| Crystal | Space group | Case | Functional | Isotropic part of the surface stress tensor (positive for tension) [N/m] |
|---|---|---|---|---|
| O<sub>5</sub>Ti<sub>3</sub> | C2/m | (100) face, 2 O termination above 2 Ti | DFT-r2SCAN | -0.6 |
| LiO<sub>8</sub>W<sub>2</sub>Y | P2/c | (100) face, O termination above a half layer of Li and O | DFT-r2SCAN | 1.2 |
| Fe5Ga2Si | I4/mmm | (101) surface, ending in half a plane of Fe over half a plane of Si, half a plane of Fe and Ga | DFT-r2SCAN | 1.3 |
| monoclinic Cl<sub>6</sub>K<sub>2</sub>Sn | - | (10-2) face, Cl termination above KCl | r2SCAN+rVV10 | 0.0 |
| fcc Rh | - | (110) face, Rh termination above Rh | DFT-r2SCAN | 2.1 |
| Ge<sub>2</sub>LaNi<sub>2</sub> | I4/mmm | (101) face, Ge termination above Ni | DFT-r2SCAN | 2.0 |
| NdRh2Si2(101) slab | I4/mmm, No. 139 | Si termination above Rh | DFT-r2SCAN | 1.4 |
| LaIrSi-type AsBaPt | - | (210) face, Pt termination above Pt and BaAs | r2SCAN+rVV10 | 0.8 |
| CoSi<sub>2</sub>Sm | Cmcm | (110) face, Sm termination above Si | DFT-r2SCAN | 1.6 |
| melilite CoGe<sub>2</sub>O<sub>7</sub>Sr<sub>2</sub> | - | (100) face, O termination above Sr | r2SCAN+U | 0.9 |
| OTi<sub>6</sub> | P-31c | (11-22) face, 3 Ti termination above O | DFT-r2SCAN | 1.8 |
| YAgHfS4 | Imma | (011) surface, ending in half a plane of Y over Ag | DFT-r2SCAN | -0.3 |
| CuTe<sub>2</sub>Zr<sub>6</sub> | P-62m | (10-10) face, Zr termination above Te | DFT-r2SCAN | 0.6 |
| Ba<sub>3</sub>O<sub>7</sub>Sn<sub>2</sub> | Cmmm | (010) face, O termination above Ba | r2SCAN+rVV10 | 0.3 |
| OTi<sub>3</sub>Zn | Cmcm | (010) face, a half layer of O termination above Ti | DFT-r2SCAN | 1.1 |
| marcasite FeTe<sub>2</sub> | Pnnm | (101) face, Te termination above Fe | DFT-r2SCAN | 0.2 |
| PtSiSr | P2<sub>1</sub>3 | (110) face, Sr termination above PtSiSr | DFT-r2SCAN | 0.5 |
| BaAuSb | P63/mmc | (10-10) surface, ending in Au (out of AuSb) over Sb (out of AuSb) and 2 Ba | r2SCAN+rVV10 | -0.7 |
| CrB-type AlHf | - | (021) face, Al termination above Hf | DFT-r2SCAN | 2.4 |
| CaMgAg | Pnma | (100) surface, ending in Ca over Mg | DFT-r2SCAN | 0.8 |
| Ag6MnF12 | R-3 | (0001) surface, ending in 3 F over 3 F and 3 Ag | DFT-r2SCAN | 1.0 |
| Yb2MgSi2 | P4/mbm | (110) surface, ending in half a plane of Mg over Yb | DFT-r2SCAN | 0.6 |
| GaIr<sub>2</sub>LaSi | P4/nmm | (100) face, GaIr2LaSi termination above GaIr2LaSi | DFT-r2SCAN | 2.3 |
| Cu<sub>3</sub>O<sub>4</sub>Sr | P4/mmm | (100) face, a half layer of SrCu termination above 2 O | DFT-r2SCAN | 2.4 |
| Ag<sub>5</sub>Cu | P4/mmm | (103) face, Ag5Cu termination above Ag5Cu | DFT-r2SCAN | 1.2 |
| Hf<sub>5</sub>MgN<sub>6</sub> | C2/m | (131) face, Hf5MgN6 termination above Hf5MgN6 | DFT-r2SCAN | 3.8 |
| AlZr4N3 | P63/mmc | (10-10) surface, ending in Al (out of AlZr2N2) over 2 Zr (out of Zr4N2), 2 N (out of AlZr2N2), AlZr2 (out of AlZr2N2), Zr2N2 (out of Zr4N2), Zr2N2 (out of AlZr2N2) and AlZr2N2 | DFT-r2SCAN | 1.8 |
| S<sub>3</sub>Sc<sub>2</sub> | C2/m | (010) face, ScS<sub>2</sub> termination above Sc<sub>2</sub>S<sub>2</sub> | DFT-r2SCAN | -0.1 |
| InPt<sub>2</sub>Sc | Fm-3m | (110) face, InPt2Sc termination above InPt2Sc | DFT-r2SCAN | 2.8 |
| La2Au4GeSi3 | P-4m2 | (001) surface, ending in half a plane of Au over Si | DFT-r2SCAN | 0.0 |
| GaTe<sub>2</sub>Tl | I4/mcm | (100) face, Te termination above TlGa | r2SCAN+rVV10 | 0.3 |
| F<sub>6</sub>SrZn<sub>2</sub> | C2/m | (110) face, F termination above F and Zn | DFT-r2SCAN | 0.7 |